According to r2SCAN+rVV10, a free-standing (10-10) film of 6 cation layers cut from wurtzite (P63mc) GaN (at +2% biaxial strain, bare) (remark: not checked against measurements) has a mean bond length of N bound to 3 cations (at the surface) of 1.86 Å, a mean Bader charge of N bound to 3 cations (at the surface) of -1.56 e, a mean bond length of N bound to 4 cations (at the surface) of 1.95 Å and a mean Bader charge of N bound to 4 cations (at the surface) of -1.60 e.

According to r2SCAN+rVV10, one CH4 molecule in amorphous SiO₂ structure of typical density obtained via bond-switching moves (at one cell's lowest site, centred 3.25 Å from the nearest atom of the undisturbed glass, closest contact H to O 2.41 Å, at rest) (remark: the glass is a bond-switching model) has a harmonic wavenumber of the guest with the glass held still (highest mode) of 3160 cm-1, a harmonic wavenumber of the guest with the glass held still (2nd highest mode) of 3150 cm-1, a harmonic wavenumber of the guest with the glass held still (3rd highest mode) of 3130 cm-1, a harmonic wavenumber of the guest with the glass held still (4th highest mode) of 3020 cm-1, a harmonic wavenumber of the guest with the glass held still (5th highest mode) of 1550 cm-1 and a harmonic wavenumber of the guest with the glass held still (6th highest mode) of 1540 cm-1.

According to r2SCAN, a freestanding nanowire (growth direction [110], diameter 0.78 nm) of cubic ruthenium silicide (RuSi) (No. 221) (16 atoms per repeat, as Ru8Si8, 300 K, current along the wire) (remark: not checked against measurements; magnetic here, unlike the bulk, perhaps spuriously) has a ballistic conductance (Fermi level shifted by -0.2 eV) of 4.45 G₀, a ballistic conductance (Fermi level shifted by -0.1 eV) of 4.53 G₀, a ballistic conductance (Fermi level shifted by +0.1 eV) of 4.95 G₀ and a ballistic conductance (Fermi level shifted by +0.2 eV) of 5.00 G₀.

According to RPBE//rev-vdW-DF2, WOCl2 adsorbed on Si-terminated tetragonal WSi2(112) (remark: the same calculation in rev-vdW-DF2 missed its lab check on binding energies; may be bound too weakly, as this method favours another spin; some starts fell apart, so it may be short-lived) has a harmonic free energy of adsorption at 10 Pa (200 °C) of -1.11 eV, a harmonic free energy of adsorption at 10 Pa (300 °C) of -0.81 eV and a harmonic free energy of adsorption at 10 Pa (400 °C) of -0.51 eV.

According to PBE0-D3(BJ)//ωB97X-D3(BJ), dissociative electron ionisation of an isolated WH₂F molecule giving neutral WHF, H⁺ and 2 outgoing electrons (remark: not checked against measurements) has a thermochemical threshold energy at 0 K of 16.58 eV.

At the rev-vdW-DF2 level, the CO overlayer on NiSi(010) (mixed Ni/Si termination, b < a < c) (1.16 nm² cell) (remark: not checked against measurements) shows a mean adsorption energy per adsorbate (negative if bound) (12.1 per nm²) of -0.94 eV and a mean adsorption energy per adsorbate (negative if bound) (13.9 per nm²) of -0.82 eV.

At the HSE06 level, chlorine incorporated in place of oxygen in an amorphous oxide of In, Ga and Zn in the atomic ratio 1:4:1 (at an O site originally bonded to Zn at 1.96 Å, Zn at 1.98 Å, Ga at 2.02 Å, In at 2.17 Å, Fermi level at the conduction band minimum, against ½Cl2 and ½O2) (remark: a learned potential made the glass; not checked against measurements; one site in one model) shows a formation energy (charge +1) of 2.47 eV and a formation energy (charge -1) of 3.59 eV.

At the rev-vdW-DF2//r2SCAN+rVV10 level, the reaction Ru(EtCp)2 → C14H17Ru* + H* (by C-H scission; Ru(EtCp)2 = bis(ethylcyclopentadienyl)ruthenium) at a full inhibitor layer of pivalic acid (bound by tBuCOOH → C5H9O2* + ½ H2; 3.4 per nm²) on clean copper (111) surface (1.48 nm² cell) (remark: not checked against measurements; the inhibitors move aside, over an unknown barrier) shows a reaction energy (from the separated reactants to the adsorbed products) of 1.79 eV.